{"compound": "wurtzite OZn", "space_group": "P63mc", "system": "Ni(Zn), charge +1, spin 3/2, about C3v symmetry, nucleus: O with 4 Zn at 1.96 to 1.98 Å, 4.94 Å from the atom with the most spin, mean of 3 alike", "method": "r²SCAN on HSE06 geometries", "remark": "in a test radical the isotropic part was over 25% off the all-electron value", "isotropic part of the ¹⁷O hyperfine tensor [MHz]": -0.62, "A_dip(¹⁷O) (A∥ = A_iso + 2A_dip) [MHz]": -0.42}
{"compound": "amorphous form of Ga2O3", "system": "Ga atom (bonded to 5 O at 1.84 to 2.02 Å), undefected host, quenched structure no. 1", "method": "HSE06 on r²SCAN geometries", "remark": "such values missed their lab check; a learned potential made the glass", "⁷¹Ga NMR quadrupolar coupling parameter C_Q [MHz]": -20.9}
{"compound": "reaction Si2H6* → 2 SiH3* on Si-terminated CoSi2(111) precovered with 3.6 CO per nm²", "system": "supercell area of 1.12 nm²", "method": "harmonic transition-state theory on optB88-vdW//rev-vdW-DF2", "remark": "the same calculation in rev-vdW-DF2 missed its lab check on clean surfaces' barriers", "log10 k_fwd (s⁻¹) at 200 °C": -2.1, "log10 k_fwd (s⁻¹) at 300 °C": 0.2, "log10 k_fwd (s⁻¹) at 400 °C": 1.9, "log₁₀(k_−1/s⁻¹), reverse step, per site with θ = 1 for each reacting adsorbate, T = 300 °C": -4.1, "common logarithm of the reaction probability per surface collision from the gas phase at 300 °C, layer blocking not included": -10.9}
{"compound": "interstitial hydrogen in amorphous indium gallium zinc oxide (In:Ga:Zn = 2:1:1)", "system": "mean value from 3 sites, O(hydroxyl) cation environment 1 × In + 2 × Zn", "method": "DFT-HSE06", "remark": "a learned potential made the glass; not checked against measurements", "lowest barrier for a single proton hop to another O in the +1 charge state [eV]": 1.01}
{"compound": "Al(CH3)Cp adsorbed on Al-terminated γ-TiAl(110)", "method": "r²SCAN+rVV10//rev-vdW-DF2", "remark": "the same calculation in rev-vdW-DF2 missed its lab check; the slab's lower magnetic state isn't used", "formation energy w.r.t. Al(s) + CH4(g) + H2(g) [eV]": 5.93}
{"compound": "regular Al-O bond near the a-Al2O3/a-InGaZnO4 interface", "system": "0.3 Å into the amorphous InGaZnO4 from interface 1, total charge 0, reaction: among the atoms of Al-O + HF, a step that breaks In-O, In-O, In-O, In-O, In-O, O-Al and O-H and forms In-F, In-O, In-O, In-O, In-O, O-Al and O-H", "method": "DFT-HSE06", "remark": "one path at one site in one model; a more direct path may be much lower; may include a change elsewhere in the stack; not checked against measurements", "forward activation energy [eV]": 1.81, "reverse barrier [eV]": 1.64}
{"compound": "single gold adatom on suspended monolayer MoTe2 (1H polytype) without defects", "method": "RPBE on r²SCAN+rVV10 geometries", "remark": "the same calculation in r2SCAN+rVV10 missed its lab check", "E_b at the lowest-energy site, relative to the free atom (positive = bound) [eV]": 0.64, "energy at the penetration transition state, referenced to the free atom [eV]": 1.81}
{"compound": "C", "space_group": "Fd-3m", "system": "interstitial Cl, charge +1, no free-carrier scattering, 1e20 defects/cm³", "method": "HSE06 (partly with r²SCAN force constants) + T-matrix and Boltzmann transport", "remark": "the same calculation in r2SCAN missed its lab check on dopants that give free carriers; from a small supercell, whose images affect the defect strongly", "lattice thermal conductivity κ_L at 300 K with the defect modeled as a massless force-constant perturbation [W/(m K)]": 729}
{"compound": "diffusion of the interstitial O along the coincidence interface of Al3Sc(111) with Ta-terminated WC-type TaN(0001)", "system": "domain-matched at 1:4 surface unit cells, 0° twist, TaN carrying strains of -1.6% and -1.6%", "method": "DFT-PBEsol", "remark": "the same calculation in r2SCAN missed its lab check; an idealized interface", "migration barrier along [10-1] [eV]": 0.46, "migration barrier along [-12-1] [eV]": 0.46, "minimum migration barrier over directions, relative to the bulk value [eV]": 0.04, "migration barrier in the easiest direction minus the bulk's, plus the segregation energy [eV]": -0.15}
{"compound": "gaseous Mo(C2Me2)(CO)4", "system": "name: (2-butyne)tetracarbonylmolybdenum", "method": "binary-encounter-Bethe (BEB) theory on Hartree-Fock orbitals with an ωB97M-V threshold", "remark": "not checked against measurements; Hartree-Fock's electronic state may differ from DFT's", "electron-impact total ionization cross section (TICS) at 50 eV [Å²]": 22.0, "electron-impact total ionization cross section (TICS) at 70 eV [Å²]": 24.1, "electron-impact total ionization cross section (TICS) at 100 eV [Å²]": 24.1, "electron-impact total ionization cross section (TICS) at 200 eV [Å²]": 19.9, "electron-impact total ionization cross section (TICS) at 500 eV [Å²]": 12.1, "electron-impact total ionization cross section (TICS) at 1000 eV [Å²]": 7.45}
{"compound": "wurtzite GaN co-doped with Ca (16.7% of cation sites) and Ti (16.7% of cation sites)", "system": "(0001) thin film under +2% biaxial strain, one quasirandom Ga32Ca8Ti8N48 supercell, monodomain state", "method": "DFT-PBEsol", "remark": "not checked against measurements", "piezoelectric modulus e33 [C m⁻²]": 1.54, "piezoelectric modulus e31 [C m⁻²]": -0.26, "piezoelectric modulus e15 [C m⁻²]": -0.15, "e31,f [C m⁻²]": -1.01}
{"compound": "reaction RhO(MeCp)* → Rh(MeCp)* + O* on Rh(111)", "method": "harmonic transition-state theory on r²SCAN+rVV10//rev-vdW-DF2", "remark": "the same calculation in rev-vdW-DF2 missed its lab check on barriers; the slab's lower magnetic state isn't used", "log10 k_fwd (s⁻¹) at 200 °C": 11.5, "log10 k_fwd (s⁻¹) at 300 °C": 11.8, "log10 k_fwd (s⁻¹) at 400 °C": 12.0, "log₁₀(k_−1/s⁻¹), reverse step, per site with θ = 1 for each reacting adsorbate, T = 300 °C": 9.0}
{"compound": "polar orthorhombic (Pca21) Hf0.5Zr0.5O2 with Gd on 6.25% of the cation sites and compensating vacancies on 1.56% of the O sites", "system": "(111) film, +2% biaxial strain, Hf15Zr15Gd2O63 SQS cell, homogeneous polarization switching via the tetragonal phase", "method": "DFT (LDA)", "remark": "the same calculation in r2SCAN+rVV10 missed its lab check; the tetragonal structure is distorted; real films switch at far lower fields", "intrinsic coercive field from max. dE/dP along the path, forward switching [MV/cm]": 8.8, "backward-switching intrinsic E_c, from the steepest gradient of the energy–polarization path [MV/cm]": 6.5}
{"compound": "organosilicate glass (SiCOH) with one methyl group to three Si (modelled as Si30C10O55H30)", "system": "reaction Si-CH3 + H2O → Si-OH + CH4 of one molecule with one Si-CH3 bond, at one 1.83 Å bond picked for a low transition state, with the attacked Si bonded to 3 O and 1 C, and the leaving C to 3 H and 1 Si at angles of 110°, 111° and 112° to the bond", "method": "r²SCAN+rVV10", "remark": "this method missed its lab check on reaction energies; the glass is a bond-switching model", "reaction energy ΔE (from the isolated molecule and bare glass, byproduct released as gas, negative if favorable) [eV]": -1.30}
{"compound": "ordered Mg0.5Zn0.5Ag", "space_group": "Fm-3m", "method": "TASK", "remark": "not checked against measurements", "resistivity–mean free path product, constant-λ approximation [×10⁻¹⁶ Ω m²]": 8.92}
{"compound": "Si3H8(a) + Cl(a) → SiH3SiH2SiH2(a) + HCl(a) on C54 TiSi2(111) (Si-terminated)", "method": "harmonic transition-state theory on RPBE//rev-vdW-DF2", "200 °C forward rate constant per site at unit coverages, log10(k/s⁻¹)": 1.8, "300 °C forward rate constant per site at unit coverages, log10(k/s⁻¹)": 3.9, "400 °C forward rate constant per site at unit coverages, log10(k/s⁻¹)": 5.3, "log₁₀(k_−1/s⁻¹), reverse step, per site with θ = 1 for each reacting adsorbate, T = 300 °C": 7.2}
{"compound": "H2O/Si(100)-p(2×2), clean surface with buckled dimers", "system": "not dissociated, surface concentration 0.85E14 cm-2", "method": "RPA@PBEsol//r²SCAN+rVV10", "remark": "the same calculation in CCSD(T)-corrected RPA+rSE missed its lab check", "E_ads (negative for stable adsorption) [eV]": -0.71}
{"compound": "gas-phase dissociation GeCl4(NHMe2)⁻ → GeCl3(NHMe2) + Cl⁻", "method": "ωB97M-V//ωB97X-D3(BJ)", "remark": "not checked against measurements", "ΔE_diss(0 K) [eV]": 1.61}
{"compound": "polar orthorhombic (Pca21) ZrO2 with Pr on 6.25% of the cation sites and compensating vacancies on 1.56% of the O sites", "system": "fully relaxed, one Zr30Pr2O63 special quasirandom structure (SQS), single-domain, x_1 along the long axis and x_3 along P, with P referenced to fluorite", "method": "DFT-PBEsol", "remark": "not checked against measurements", "33 component of the piezoelectric strain tensor d [pm/V]": -3.0, "31 component of the piezoelectric strain tensor d [pm/V]": -1.9, "32 component of the piezoelectric strain tensor d [pm/V]": -3.4, "15 component of the piezoelectric strain tensor d [pm/V]": -3.5, "24 component of the piezoelectric strain tensor d [pm/V]": 9.8, "substrate-clamped piezoelectric response d33,f along c [pm/V]": -4.81}
{"compound": "NiCp2 adsorbed on Ni(111)", "method": "detailed balance with unit sticking on optB88-vdW//rev-vdW-DF2", "remark": "the same calculation in rev-vdW-DF2 missed its lab check on binding energies", "base-10 logarithm of the desorption rate constant in s⁻¹ at 200 °C": -0.1, "base-10 logarithm of the desorption rate constant in s⁻¹ at 300 °C": 2.9, "base-10 logarithm of the desorption rate constant in s⁻¹ at 400 °C": 4.9}
{"compound": "underdense amorphous InGaZnO4 of density 5.53 g/cm³", "system": "O atom (bonded to 3 In and 1 Zn; 3.19 Å from the defect) at an O vacancy holding one H (charge +1; as H on metal; the missing O was bonded to 1 In, 1 Ga and 1 Zn; nearest metals Zn at 1.9 Å, In at 2.1 Å, Ga at 2.7 Å, Zn at 3.4 Å and Zn at 3.4 Å)", "method": "LAK on r²SCAN geometries", "remark": "such values missed their lab check; a learned potential made the glass; includes a lasting rearrangement of the glass", "¹⁷O quadrupole coupling C_Q (eQV_zz/h) [MHz]": 1.39}
{"compound": "O atom elimination from PtOF upon gas-phase electron capture to leave the PtF⁻ anion", "method": "ωB97M-V//ωB97X-D3(BJ)", "remark": "not checked against measurements; a ground state's spin is unsure", "thermochemical threshold at 0 K [eV]": 2.04}
{"compound": "wurtzite GaN doped with 16.7% B on the cation sites", "system": "(0001) thin film under +1% biaxial strain, one quasirandom Ga40B8N48 supercell, monodomain state", "method": "DFT-r2SCAN", "remark": "not checked against measurements; linear only in small strains; functionals disagree widely", "piezoelectric modulus e33 [C m⁻²]": 0.01}
{"compound": "aqueous cleavage of the Sn-O bond of Sn(CH3)(OH)2-OSn(OH)2CH3 (a cluster model of a tin-oxo resist) by water", "system": "hydrolysis in pure H₂O, 3 explicit waters in addition to the reactants", "method": "B3LYP-D4/C-PCM", "remark": "this method missed its lab check; the metal has fewer neighbors than in many solids, so may react far more easily than its film; the metal may hold too few waters; ωB97M-V's barriers on metals are below measured ones; forms with a further bridge, which can be much lower, were left out", "ΔG at 25 °C from the lower to the upper of the two points defining the ωB97M-V barrier [kJ mol⁻¹]": 14.3}